{"compound": "monoclinic TlGd(CO3)2", "space_group": "C2/c, #15", "method": "r²SCAN", "average Tl Bader charge [e]": 0.85, "average Gd Bader charge [e]": 2.30, "average C Bader charge [e]": 2.36, "average O Bader charge [e]": -1.31}
{"compound": "tetragonal CaPd4Ag2", "space_group": "I4/mmm, #139", "method": "r²SCAN", "average Ca Bader charge [e]": 1.42, "average Pd Bader charge [e]": -0.36, "average Ag Bader charge [e]": 0.02}
{"compound": "monoclinic Ba5AsI5", "space_group": "C2/m, #12", "method": "r2SCAN+rVV10", "average Ba Bader charge [e]": 1.28, "average As Bader charge [e]": -2.02, "average I Bader charge [e]": -0.88}
{"compound": "monoclinic TiPd6Cu2", "space_group": "C2/m, #12", "method": "r²SCAN", "average Ti Bader charge [e]": 1.59, "average Pd Bader charge [e]": -0.31, "average Cu Bader charge [e]": 0.13}
{"compound": "Ra2AgBr6", "space_group": "P21/c", "method": "r2SCAN+rVV10", "average Ag Bader charge [e]": 0.64, "average Ra Bader charge [e]": 1.61, "average Br Bader charge [e]": -0.64}
{"compound": "monoclinic ScSb2S4Br", "space_group": "C2/m, #12", "method": "r2SCAN+rVV10", "average Sc Bader charge [e]": 1.88, "average Sb Bader charge [e]": 1.29, "average S Bader charge [e]": -0.94, "average Br Bader charge [e]": -0.70}
{"compound": "LiSrBO3", "space_group": "P21/c", "method": "r²SCAN", "average Li Bader charge [e]": 0.89, "average Sr Bader charge [e]": 1.65, "average B Bader charge [e]": 2.39, "average O Bader charge [e]": -1.64}
{"compound": "tetragonal ScTaFe2", "space_group": "P4/mmm, #123", "method": "r²SCAN", "average Sc Bader charge [e]": 1.43, "average Ta Bader charge [e]": 0.70, "average Fe Bader charge [e]": -1.06}
{"compound": "tetragonal Sr3Fe2RuO9", "space_group": "P4/mmm, #123", "method": "r2SCAN+U", "average Sr Bader charge [e]": 1.64, "average Fe Bader charge [e]": 1.92, "average Ru Bader charge [e]": 2.14, "average O Bader charge [e]": -1.21}
{"compound": "hexagonal LuGaO3", "space_group": "P6_3/mmc, #194", "method": "r²SCAN", "average Lu Bader charge [e]": 2.22, "average Ga Bader charge [e]": 1.97, "average O Bader charge [e]": -1.40}
{"compound": "orthorhombic CaLaPtCu", "space_group": "Amm2, #38", "method": "r²SCAN", "average Ca Bader charge [e]": 1.34, "average La Bader charge [e]": 1.39, "average Pt Bader charge [e]": -1.76, "average Cu Bader charge [e]": -0.97}
{"compound": "Nb4CrSi3", "space_group": "I4/mcm", "method": "r²SCAN", "average Nb Bader charge [e]": 0.80, "average Cr Bader charge [e]": 0.43, "average Si Bader charge [e]": -1.21}
{"compound": "monoclinic Ca3Pd4Sn2", "space_group": "C2/m, #12", "method": "r²SCAN", "average Ca Bader charge [e]": 1.41, "average Pd Bader charge [e]": -0.98, "average Sn Bader charge [e]": -0.15}
{"compound": "orthorhombic TiTa14Nb", "space_group": "Cmmm, #65", "method": "r²SCAN", "average Ti Bader charge [e]": 1.06, "average Ta Bader charge [e]": -0.08, "average Nb Bader charge [e]": 0.03}
{"compound": "monoclinic TiNi6Zn3", "space_group": "P2_1/m, #11", "method": "r²SCAN", "average Ti Bader charge [e]": 1.40, "average Ni Bader charge [e]": -0.35, "average Zn Bader charge [e]": 0.23}
{"compound": "tetragonal Mn2Co2Ni2InAl", "space_group": "P-4m2, #115", "method": "r²SCAN", "average Mn Bader charge [e]": 0.53, "average Co Bader charge [e]": -0.67, "average Ni Bader charge [e]": -0.88, "average In Bader charge [e]": 0.25, "average Al Bader charge [e]": 1.79}
{"compound": "tetragonal Zr4IrPd", "space_group": "P4/mcc, #124", "method": "r²SCAN", "average Zr Bader charge [e]": 0.97, "average Ir Bader charge [e]": -2.24, "average Pd Bader charge [e]": -1.65}
{"compound": "orthorhombic CoRuIr", "space_group": "Imm2, #44", "method": "r²SCAN", "average Co Bader charge [e]": 0.32, "average Ru Bader charge [e]": 0.11, "average Ir Bader charge [e]": -0.43}
{"compound": "orthorhombic RbSnF3", "space_group": "Pmmn, #59", "method": "r2SCAN+rVV10", "average Rb Bader charge [e]": 0.91, "average Sn Bader charge [e]": 1.52, "average F Bader charge [e]": -0.81}
{"compound": "orthorhombic Sr2Pd5Ga3", "space_group": "Ibam, #72", "method": "r²SCAN", "average Sr Bader charge [e]": 1.43, "average Pd Bader charge [e]": -0.73, "average Ga Bader charge [e]": 0.27}
{"compound": "tetragonal MgAg4Al2", "space_group": "I4/mmm, #139", "method": "r²SCAN", "average Mg Bader charge [e]": 1.56, "average Ag Bader charge [e]": -0.94, "average Al Bader charge [e]": 1.11}
{"compound": "monoclinic Ba2ZnO3", "space_group": "C2/c, #15", "method": "r²SCAN", "average Ba Bader charge [e]": 1.52, "average Zn Bader charge [e]": 1.13, "average O Bader charge [e]": -1.39}
{"compound": "rhombohedral Zr2AlN", "space_group": "R-3m, #166", "method": "r²SCAN", "average Zr Bader charge [e]": 1.47, "average Al Bader charge [e]": -1.00, "average N Bader charge [e]": -1.94}
{"compound": "monoclinic Ca3Al2N4", "space_group": "C2/m, #12", "method": "r²SCAN", "average Ca Bader charge [e]": 1.45, "average Al Bader charge [e]": 2.42, "average N Bader charge [e]": -2.30}